With rev-vdW-DF2, we obtain for the reaction BOC(CH3)(CHC(CH3)(O))* → acac* + B* on Mo(110) (acac: acetylacetonate) (remark: not checked against measurements) a reaction energy (each species adsorbed separately) of -0.26 eV.
With r2SCAN+rVV10//rev-vdW-DF2, we obtain for the reaction cyclo[C(CHC)CH(O)CHCCCH]* → cyclo[C(CH)CH(O)CHCCCH]* + C* on Ru(10-11) (remark: not checked against measurements) a reaction energy (each species adsorbed separately) of -0.51 eV.
Calculations on the reaction CH3N* → CH2N* + H* on Si-terminated MnP-type RhSi(011) (axes b < a < c) with RPBE//rev-vdW-DF2 (remark: not checked against measurements) yield a reaction energy (each species adsorbed separately) of -0.26 eV.
With rev-vdW-DF2, we obtain for the reaction HCOOH* + F* → HCOO* + HF* on W(110) (remark: not checked against measurements) a reaction energy (each species adsorbed separately) of 0.52 eV.